Hf3Cu4Si4 (C2/m, no. 12), Ga dopant on a Si site (GaSi) (3-fold site), substitution level 1/12 by HSE06 hybrid DFT -> density of states N(E) averaged over approximately EF ± 0.4 eV 0.295 states/eV per atom
InSnSb (P63mc, no. 186) by r2SCAN meta-GGA -> density of states N(E) averaged over approximately EF ± 0.2 eV 0.381 states/eV per atom
Ba2Zn4AlSn3 (P-4m2, no. 115) by HSE06 hybrid DFT -> atomic volume 25 Å³/atom
Rh2B (Pnma, no. 62) by MACE-MPA-0 (machine-learned potential) (remark: doubtful: it relaxed to a cell whose proportions differ from the given one's by over 8%) -> formation energy from the elements -0.2 eV atom⁻¹
Y4ScSb5 (I4/m, no. 87) by DFT (PBEsol) -> compression modulus 67 GPa
EuAu2Ge2 (I4/mmm, no. 139), (100) face, t_film = 8.8 Å by DFT (PBEsol) -> total magnetic moment per atom 1.4 μ_B/atom
CsReCl6 (R-3, no. 148), (11-20) face, t_film = 4.7 Å by DFT (PBEsol) -> surface energy 0.0 J m-2
SrCa2N2 (P-3m1) by PBEsol+D3 -> electron effective mass m* 0.26 m₀